Computed values

Task: estimate the the study of a defect (r2SCAN, against HSE06's band edges) result for copper incorporated on the bismuth sublattice (Cu_{Bi}) in Bi14O24S (Cm).
Answer: defect's formation energy in mid-gap, under the growth that favours it 0.78 eV

Q: What does HSE06 hybrid DFT give for GaZnAgTe3 (Cm)?
A: The calculated band gap is 0.97 eV.

Q: What does r2SCAN+U give for V2Mg2BaO8 (I41/acd)?
A: The net magnetic moment is 0.00 μB/atom.

As measured, Ga2Te3 (sphalerite type, F-43m) has a band gap of 1.1 eV.
Q: What does HSE06 hybrid DFT give for Ga2Te3 (Cc)?
A: The calculated least direct gap is 1.54 eV and the calculated band gap with spin-orbit coupling is 1.15 eV.

Task: estimate the r2SCAN meta-GGA result for PdMgGd (P-62m) (face: (0 0 1)).
Answer: surface energy of the lowest termination of (001) 1.03 J/m²

Q: What does r2SCAN meta-GGA give for Ag3Na5S4 (Pccm)?
A: The density is 3.42 g/cm³, the energy above competing phases is 148 meV/atom and the cohesive energy is 2.89 eV/atom.

Q: What does r2SCAN+rVV10 give for AlY4N3(0001) surface (P63/mmc)?
A: The surface energy is 1.76 J/m2.

Q: What does r2SCAN+rVV10 give for Bi3Sn5Zr10 (P-62m)?
A: The formation energy is -0.64 eV/atom.

Q: What does a search for hops corrected in HSE06 (with a learned potential, which alone relaxed some or all structures) give for MgSr3Ge2O8 (C2/c)?
A: The migration barrier for interstitial Cu along the easiest path, by HSE06 is 0.404 eV.

Q: What does r2SCAN meta-GGA give for Sn9HfO20 (C2/m)?
A: The density is 7.14 g/cm³, the energy above competing phases is 11 meV/atom and the cohesive energy is 5.14 eV/atom.

Q: What does r2SCAN meta-GGA give for Pd23FeSb12Te12 (R3) (remark: the magnetic order is undecided)?
A: The largest atomic moment is 3.13 μB, the magnetisation is 0.00 T, the size of the spin polarisation at Fermi level is 0.00 % and the lead of parallel spins over the best other order is -4 meV per magnetic atom.

Q: What does r2SCAN, for the best-conducting or the mean polarisation give for Th2ZnGa3 (Fmmm) (wavelength: 633, thickness: 10) (remark: above a zero of ε1 at 0.66 eV that is too damped to count)?
A: The energy of the lowest plasmon for the best-conducting or the mean polarisation is 14.09 eV.